Calculated properties

[PBE+D3(BJ)] rutile MgF₂: heat of formation = -3.56 eV atom⁻¹ [experiment: formation enthalpy = -1124 kJ/mol (rutile)]
[PET-OMat-S (machine-learned potential)] Ni3Ag3Sn2 (Pm): heat of formation = 0.02 eV atom⁻¹
[PBEsol] Ca2TaTiO6 (Fm-3m): heat of formation = -3.09 eV atom⁻¹
[LDA] WNb2CN2 (Immm): heat of formation = -0.96 eV atom⁻¹
[PBE+D3(BJ)] Zn₄SSe₂Te (P3m1): heat of formation = -0.60 eV atom⁻¹
[MACE-MPA-0 (machine-learned potential)] NbTaY₂O₈ (Pnc2): heat of formation = -3.18 eV atom⁻¹
[PBEsol] ordered W₀.₇₅Mo₀.₂₅O₃ (Amm2): heat of formation = -2.15 eV atom⁻¹
[PBE+D3(BJ)] BiPrSe₂Cl₂ (P4mm): heat of formation = -1.42 eV atom⁻¹